Calculated properties

| formula | space group | functional | result |
|---|---|---|---|
| monoclinic ordered SnTe$_{0.2}$S$_{0.8}$ | C2/m | r2SCAN+rVV10 | elastic constant (C46) -18.7 GPa |
| SrPt2B | P6222 | r²SCAN | reflectance (450 nm) 47 %; reflectance (550 nm) 46 %; reflectance (633 nm) 53 %; reflectance (650 nm) 54 % |
| TaCo | P63/mmc | r²SCAN | mean interband ε2 from 800 to 2500 nm 52 |
| cubic Mg$_{2}$NiPt | Fm-3m | r²SCAN | permittivity at 633 nm (ε1) -12; permittivity at 633 nm (ε2) 16 |